{"compound": "Ge5Te6", "space_group": "C2/m", "system": "(0 0 1)-oriented surface", "method": "DFT (r2SCAN)", "surface energy [J/m2]": 0.10}